crystal	case	functional	remark	log₁₀ of the uptake selectivity ratio, Mo(110) over hydroxylated Si3N4, at 400 °C	log₁₀ of the uptake selectivity ratio, Mo(110) over hydroxylated Si3N4, at 550 °C
adsorbate-free Mo(110) paired with beta-Si3N4(0001) having 6.0 OH and 6.0 NH per square nanometre	initial uptake of MoCl5 after the inhibitor ethanol (100 Pa; a layer with a one-molecule gap in each cell wherever it stays), precursor at 10 Pa	transition-state theory on optB88-vdW//r2SCAN+rVV10 (no better than guessing on published processes)	r2SCAN+rVV10 missed its lab check on sticking probabilities; first steps on ideal surfaces, not a film's selectivity; the slab has a lower form; this approach missed its lab check on selectivity; uptake on Mo(110) is rough; uptake on hydroxylated Si3N4 may be too high	4.2	4.2